Computed values

We ran r2SCAN meta-GGA on YScIr2 in Cmmm, no. 65 and found that its V_zz at the Y nucleus is 2.63 ×10²¹ V/m², its yttrium electric field gradient (EFG) asymmetry parameter is 0.84, its V_zz at the Sc nucleus is 0.66 ×10²¹ V/m², its scandium electric field gradient (EFG) asymmetry parameter is 0.18, its size of the Sc NMR quadrupolar coupling C_Q is 3.51 MHz and its position of the highest-frequency peak in the scandium NQR spectrum is 0.751 MHz.
We ran r2SCAN meta-GGA on La2Pd4Sn3Ge in P-4m2, no. 115 and found that its V_zz at the La nucleus is 2.51 ×10²¹ V/m², its lanthanum electric field gradient (EFG) asymmetry parameter is 0.55, its size of the La NMR quadrupolar coupling C_Q is 12.5 MHz, its position of the highest-frequency peak in the lanthanum NQR spectrum is 2.59 MHz, its V_zz at the Ge nucleus is -8.68 ×10²¹ V/m² and its germanium electric field gradient (EFG) asymmetry parameter is 0.00.
We ran r2SCAN meta-GGA on YSc5Al4 in P4/mmm, no. 123 and found that its V_zz at the Y nucleus is -3.12 ×10²¹ V/m² and its yttrium electric field gradient (EFG) asymmetry parameter is 0.00.
When Ba2YO4 in I4/mmm is calculated with r2SCAN meta-GGA, the V_zz at the Ba nucleus is -6.27 ×10²¹ V/m², the barium electric field gradient (EFG) asymmetry parameter is 0.00, the size of the Ba NMR quadrupolar coupling C_Q is 35.8 MHz, the position of the highest-frequency peak in the barium NQR spectrum is 17.9 MHz, the V_zz at the Y nucleus is 10.5 ×10²¹ V/m² and the yttrium electric field gradient (EFG) asymmetry parameter is 0.00.